With PBEsol, we obtain for Si: the Si(001) surface with 3 O and 3 H added, structure 5f0f78 an energy change from the start of -0.46 eV.

With PBEsol, we obtain for HfO2: monoclinic HfO2 with 2 N and 1 Si added, and 1 Hf and 1 O removed, structure 4d3100 an energy change from the start of -1.21 eV.

Calculations on Al2O3: α-Al2O3 with 1 C and 1 H added, and 1 Al and 2 O removed, in charge state +2, structure b4fa1c with PBEsol yield an energy change from the start of -1.50 eV.

With PBEsol, we obtain for SiO2: α-quartz with 1 C, 2 O and 1 H added, and 1 Si removed, in charge state +1, structure bed52e an energy change from the start of -1.01 eV.